Calculated properties

## reaction Al(iPr-amd)(C2H5)2* → Al(C2H5)2* + iPr-amd* on Al/Cu-terminated θ-CuAl2(101), iPr-amd: N,N'-diisopropylacetamidinate
rev-vdW-DF2 results
remark: this method puts whole depositions too far uphill
reaction energy with each species adsorbed separately: -0.04 eV

## F-43m CdTe host with chlorine incorporated at 6.25% of the tellurium lattice positions (9.0×10²⁰ cm⁻³), periodic dopant array, charge state q = 0, cell fixed to the undoped r2SCAN+rVV10 lattice, no SOC
DFT (r2SCAN) results
remark: not checked against measurements
Fermi level relative to the conduction band minimum in the rigid-band model of the undoped host with the same number of electrons: 1.141 eV
N(EF) of the undoped host with rigid bands filled to the same electron concentration: 5.1e+21 per eV per cm³

## 4H-SiC (P63mc), P on Si's site next to vanadium (V, which isn't a vacancy) on Si's site, 4H polytype, charge +1, spin 1/2, on the quasi-cubic site of Si and the quasi-cubic site of Si, about C1 symmetry, nucleus: C with 3 Si at 1.87 to 1.89 Å and 1 V at 1.95 Å, 1.95 Å from the atom with the most spin
r2SCAN on HSE06 geometries results
remark: in a test radical the isotropic part was over 25% off the all-electron value
isotropic ¹³C hyperfine coupling constant: -17.4 MHz
dipolar ¹³C hyperfine coupling constant T (A∥ = a_iso + 2T): 0.90 MHz

## hafnon (hafnium silicate), vanadium substitutional on Hf, charge -2, spin 3/2, about C2v symmetry, nucleus: V with 6 O at 2.12 to 2.22 Å, part of the defect and with the most spin
DD-PBE0 on HSE06 geometries results
remark: transition-metal guests' couplings missed their lab check; the orbital term is left out, and may be large
⁵¹V isotropic HFCC: -158 MHz
b(⁵¹V) (A∥ = a + 2b): -4.35 MHz

## •Si≡O_3 centre near the Si(001)/SiO₂ interface (model 2), 2.6 Å into the amorphous SiO2 from interface 1, total charge +1, reaction: Si-H → bare Si + H on a nearby anion
DFT (r2SCAN) results
remark: one path at one site in one model; the products have a lower arrangement; the same calculation in HSE06 missed its lab check
backward barrier: 0.42 eV

## β-gallium oxide, Ti–O complex (Ti_Ga–Oᵢ), charge 0, spin 1/2, on the Ga site with 6 O at a mean 2.00 Å, about C1 symmetry, nucleus: Ti with 7 O at 1.92 to 2.22 Å, part of the defect, 1.93 Å from the atom with the most spin
r2SCAN on HSE06 geometries results
remark: this charge is never the stable one
site spin magnetisation (Voronoi-cell integration): -0.022 electrons

## MgO (Fm-3m), B on Mg's site next to Li on Mg's site, charge +1, spin 1/2, about Cs symmetry, nucleus: Mg with 6 O at 2.04 to 2.14 Å, 2.14 Å from the atom with the most spin, mean of 2 alike
DD-PBE0 on HSE06 geometries results
remark: HSE06, which gave the structure, may spread the hole too far; the isotropic part lacks core polarization
isotropic part of the ²⁵Mg hyperfine tensor: 2.06 MHz
b(²⁵Mg) = (A∥ − a)/2: -0.25 MHz

## Na atom inserted into amorphous Ru₄₆W₂₈N₂₆, inserted into the largest voids, then relaxed, average over sites
PBEsol on r2SCAN geometries results
remark: not checked against measurements; a learned potential made the glass; the glass settled further at some sites
heat of solution relative to bulk Na: 0.69 eV

## α-cristobalite SiO2(101) with 4.9 single silanols per nm², reaction O-VCl3* + H2O → O-VCl2(OH)* + HCl (co-reactant's ligand exchange; following O-H* + VCl4 → O-VCl3* + HCl; the grafted V is bonded to one O and one OH of the surface), 1.63 nm² cell
transition-state theory on HSE06-D3(BJ)//r2SCAN+rVV10 with a CCSD(T) cluster correction results
remark: r2SCAN+rVV10 missed its lab check on barriers; the products lie above the transition state
log rate (base 10, s⁻¹ per free site) with the gas at 1 Torr as the initial state, at 200 °C: 3.6
log rate (base 10, s⁻¹ per free site) with the gas at 1 Torr as the initial state, at 300 °C: 3.2
log rate (base 10, s⁻¹ per free site) with the gas at 1 Torr as the initial state, at 400 °C: 3.0
log10 of the surface reaction rate constant in s⁻¹, starting from the adsorbed state, at 100 °C: 2.3
log10 of the surface reaction rate constant in s⁻¹, starting from the adsorbed state, at 200 °C: 4.4
log10 of the surface reaction rate constant in s⁻¹, starting from the adsorbed state, at 300 °C: 5.8

## HfZrO4 (Pc), Ga on Hf's site next to a vacancy of O, on the O site with 2 Hf + 1 Zr neighbours at a mean 2.11 Å, net spin 1 μB at charge 0 and 0 μB at charge -1
DD-r2SCAN results
remark: one charge is never the lowest (negative U)
acceptor level (-1/0) above Ev: 3.79 eV
acceptor level (-1/0) below Ec: 2.54 eV

## In-Zn-O in the amorphous phase (In:Zn at. ratio 1:2), H atom (of a hydroxyl; nearest O at 0.989 and 1.89 Å; its O has Zn at 2.11 Å (which has 5 O), Zn at 2.13 Å (4 O), In at 2.32 Å (5 O)) at interstitial H (charge +1; as a hydroxyl; nearest metals Zn at 2.4 Å, Zn at 2.5 Å, Zn at 2.6 Å, In at 2.7 Å and Zn at 3.0 Å)
LAK on r2SCAN geometries results
remark: such values missed their lab check, which had only other elements; a learned potential made the glass
²H quadrupolar coupling constant (C_Q): 0.226 MHz
asymmetry ηQ of the quadrupole coupling tensor: 0.07

## Ga-Zn-O in the amorphous phase (Ga:Zn at. ratio 5:1), H atom (no metal; nearest O at 2.31 and 2.46 Å) with the most spin in its sphere at an O vacancy with two H 3.8 and 4.0 Å away (charge +1; as unbonded H and H on metal; the missing O was bonded to 3 Ga; the metals nearest to the vacant site are Ga at 1.7 Å, Ga at 2.1 Å, Ga at 2.5 Å, Ga at 3.0 Å and Ga at 3.4 Å)
LAK on r2SCAN geometries results
remark: a learned potential made the glass; this form is never the stable one in HSE06
¹H Fermi contact hyperfine coupling: 1280 MHz
¹H hyperfine coupling tensor principal component (smallest in magnitude): 1275 MHz
principal hyperfine parameter Aii of ¹H (second largest in magnitude): 1281 MHz
principal ¹H hyperfine coupling constant of greatest magnitude: 1284 MHz

## elementary step (CH₃)₂NNH₂* → N(CH₃)₂* + NH₂* over Mo(110) in the presence of 10.7 preadsorbed NH species per nm², slab area 1.12 × 10⁻¹⁴ cm² per cell
harmonic transition-state theory on optB88-vdW//rev-vdW-DF2 results
remark: the same calculation in rev-vdW-DF2 missed its lab check on clean surfaces' barriers; any barrier to entering the layer is left out; may be too fast, as any rise to the separated fragments isn't counted; further bonds break past the saddle
log10 of the reactive sticking coefficient at 300 °C, neglecting site blocking by the layer: -3.3

## amorphous indium gallium zinc oxide with an atomic ratio of In:Ga:Zn = 1:4:1, O atom (bonded to 1 In and 2 Ga at 1.83 to 2.20 Å), non-defective cell, melt-quench realization 6
LAK on r2SCAN geometries results
remark: such values missed their lab check; a learned potential made the glass
¹⁷O quadrupole coupling C_Q (eQV_zz/h): 4.82 MHz

## reaction Ru(cyclo[CCHCHCHCH])(Cp)* → Ru(Cp)* + cyclo[CCHCHCHCH]* on Al/Ru-terminated RuAl(110)
optB88-vdW//rev-vdW-DF2 results
remark: the same calculation in rev-vdW-DF2 missed its lab check; an adsorbate's ring lies on the surface, and has nearly left its metal; the barrier may be too low, as DFT didn't follow the whole path
Ea from the adsorbed reactant: 0.75 eV

## clean Ti(0001), Cl atom (bonded to 3 Ti of the surface) of the adsorbed product of the step MoCl5 → MoCl4* + Cl*, areal coverage of 0.84 per square nanometer
RPBE ΔSCF on r2SCAN+rVV10 geometries results
remark: not checked against measurements; the product may have lower forms
Cl 2p3/2 binding energy shift relative to Cl bonded to H in gas-phase HCl (work function of the adsorbate-free surface added): -3.46 eV

## elementary step *CH₃CH(CH₃)NC(CH₂)NCH(CH₂)CH₂ → *CH₃C(CH₃)NC(CH₂)NCH(CH₂)CH₂ + *H on the Ni/Si-terminated (010) facet of NiSi in the cell setting with b < a < c
RPBE//rev-vdW-DF2 results
remark: may include a sideways shift of the top layer, which this method favours
Ea from the adsorbed reactant: 0.98 eV

## cubic indium oxide, vanadium substitutional on In, charge +1, spin 1/2, on the In site with 6 O at a mean 2.19 Å, about C2 symmetry, nucleus: V with 6 O at 1.88 to 2.19 Å, part of the defect and with the most spin
DD-PBE0 on HSE06 geometries results
remark: transition-metal guests' couplings missed their lab check; the orbital term is left out, and may be large
⁵¹V isotropic HFCC: -127 MHz
b(⁵¹V) (A∥ = a + 2b): -108 MHz

## AlN (P63mc), ordered alloy with Te on 1 of 8 N sites, wurtzite structure, neutral Al8N7Te cell of symmetry P3m1, in tension along [0001], other stresses relaxed
RPBE results
remark: the structure may change to another form before the highest stress
true stress at 20.3% elongation: 19.7 GPa
true stress at 21.6% elongation: 18.4 GPa

## solid Ni(C11H25NPS)2 (C11H25NPS has SMILES CC(C)N=P([S-])(C(C)(C)C)C(C)(C)C), molecular solid crystallizing in P21/c, primitive cell containing 4 formula units
r2SCAN-D4//rev-vdW-DF2 results
remark: the same calculation in rev-vdW-DF2 missed its lab check on differences between like compounds
sublimation energy excluding zero-point and thermal contributions: 129.8 kJ/mol
heat of sublimation at 298 K (approximated as static energy − 2RT): 124.8 kJ/mol
D4 contribution to ΔE_sub (static): 96.2 kJ/mol

## Ru(0001), with a full layer of H in fcc hollows, C atom (in a molecule with no bond to the surface; bonded to 3 H and N; one of 6 alike) of intact adsorbed HfCp(NMe2)3, coverage 0.99 per nm²
r2SCAN ΔSCF on r2SCAN+rVV10 geometries results
remark: its lab check passed, but had no case like this; at best metastable, as a reacted form is lower
binding energy of the C 1s photoemission line (zero at the Fermi level, calibrated using one measured line): 284.84 eV

## (0001) face of hexagonal-phase La₂O₃ after hydroxylation, with OH at an areal density of 10.0 nm⁻², C atom (in C2H3O2; bonded to 2 O and C) of reacted acetic acid (split into C2H3O2 (on La) and H (on O)), areal coverage of 0.83 per square nanometer
PBEsol ΔSCF on r2SCAN+rVV10 geometries results
remark: its lab check passed, but had no case like this; one of several forms of this termination; the surface is metastable, as it has a lower form; other products may be lower; a little less sure, as it converged slowly
C 1s BE (vs. E_vac of the adsorbate-free surface, one-point calibration to experiment): 292.31 eV

## SiF₂ adsorbed on Si-terminated ZrSi₂(021) (axes c < a < b)
detailed balance with unit sticking on r2SCAN+rVV10//rev-vdW-DF2 results
remark: the same calculation in rev-vdW-DF2 missed its lab check on binding energies
log10 k_des (s⁻¹) at 200 °C: -9.6
log10 k_des (s⁻¹) at 300 °C: -5.0
log10 k_des (s⁻¹) at 400 °C: -1.9

## amorphous indium gallium zinc oxide with an atomic ratio of In:Ga:Zn = 3:2:1, Zn atom (bonded to 4 O; to 5 O without the defect; 3.10 Å from the defect) at an O vacancy with one H 2.4 Å away (charge -1; as H on metal; the missing O was bonded to 1 In, 1 Ga and 2 Zn; the metals nearest to the vacant site are In at 1.7 Å, In at 1.9 Å, Ga at 2.5 Å, In at 2.5 Å and In at 3.4 Å)
DFT (r2SCAN) results
remark: not checked against measurements; a learned potential made the glass; it may ionize in a larger cell; metals trap two of the electrons, and in HSE06 such forms are almost never as stable as charge +1; without the cell's charged background, about 0.2 eV higher per unit of positive charge; with the core hole its sign may differ
initial-state Zn 1s core-level binding energy shift relative to the Zn average in the defect-free film: -0.23 eV
initial-state chemical shift of the Zn 1s XPS binding energy from the same atom's defect-free value: -0.14 eV

## layered hexagonal GaN co-doped with 16.7 cat% Mg and 16.7 cat% Ti, held flat, epitaxial constraint: wurtzite-phase (0001), biaxial strain -2%, single quasirandom configuration, Ga₃₂Mg₈Ti₈N₄₈
r2SCAN+rVV10 results
volume/cation: 21.90 Å3
c/a ratio: 1.596
average in-plane stress (positive = tensile, negative = compressive): -30.2 GPa

## α-gallium nitride, As–Fe complex (As_N–Fe_Ga), charge +2, spin 5/2, about Cs symmetry, nucleus: As with 1 Fe at 2.32 Å and 3 Ga at 2.35 to 2.42 Å, part of the defect, 2.32 Å from the atom with the most spin
PBEsol on HSE06 geometries results
remark: a state with opposed spins is lower; not HSE06's ground state; not a gapped ground state in this method
⁷⁵As nuclear quadrupole coupling constant: -146 MHz
site spin magnetisation (Voronoi-cell integration): 0.165 electrons

## interstitial H near the interface of Si3N4 on Si(001), 1.5 Å into the amorphous Si3N4 from interface 2, bonded to 1 N at charge +1, bonded to 1 Si at charge -1
hybrid DFT (HSE06) results
remark: one site in one model; a metastable level; the H stays a proton, with its electrons on the stack's own atoms; its depth differs with its charge; this method missed its lab check; includes rebonding
offset ΔQ of the potential energy minima in the configuration coordinate diagram, 0/-1: 8.4 amu^½ Å

## reaction Mo(N(CH3)2)4* → Mo(CH3NCH2)(N(CH3)2)3* + H* on Si-terminated Mo5Si3(110)
r2SCAN+rVV10//rev-vdW-DF2 results
remark: this method puts whole depositions too far uphill
reaction energy with each species adsorbed separately: -0.49 eV

## In-Ga-O in the amorphous phase (In:Ga at. ratio 2:1), O atom (bonded to 2 In and 1 Ga; 3.02 Å from the defect) at an O vacancy with one H 4.1 Å away (charge -1; as H on metal; the missing O was bonded to 1 In and 2 Ga; the metals nearest to the vacant site are In at 1.6 Å, In at 1.6 Å, In at 2.9 Å, In at 3.2 Å and Ga at 3.5 Å)
HSE06 on r2SCAN geometries results
remark: such values missed their lab check; a learned potential made the glass; metals trap two of the electrons, and in HSE06 such forms are almost never as stable as charge +1
¹⁷O quadrupole coupling C_Q (eQV_zz/h): 4.68 MHz

## one Zn-for-Sc substitution 4.8 Å deep in ScSi(010) with Sc termination, unit-cell axes c < a < b
rev-vdW-DF2 results
signed vertical distance of Zn above the clean slab's top atoms: -4.57 angstrom
Zn offset from the lattice site: 0.25 angstrom
Zn–Si NN distance: 2.55 angstrom
atoms-in-molecules (AIM) charge of zinc: 0.17 e
maximum host-atom displacement: 0.06 angstrom

## amorphous indium gallium zinc oxide with an atomic ratio of In:Ga:Zn = 1:1:2, O atom (bonded to 2 In and 2 Zn at 1.96 to 2.54 Å), non-defective cell, melt-quench realization 7
r2SCAN with semicore states results
remark: such values missed their lab check; a learned potential made the glass
¹⁷O quadrupole coupling C_Q (eQV_zz/h): 1.97 MHz

## zinc-blende SiGe (F4̄3m), Mn substitutional on Si, an ordered alloy, charge +1, spin 1, about Td symmetry, nucleus: Mn with 4 Ge at 2.51 Å, part of the defect and with the most spin
r2SCAN on HSE06 geometries results
remark: not checked against measurements; may be spin-contaminated
CQ(⁵⁵Mn): 0.00 MHz